Calculated properties

Formula & Symmetry & Method & Cell volume per atom [Å^3/atom] \\
\hline
In2GaAlSe6 & Cm & DFT (PBEsol) & 24 \\
IrNi$_3$Ge$_2$Si$_2$ & Pm, no. 6 & DFT (PBE) & 14 \\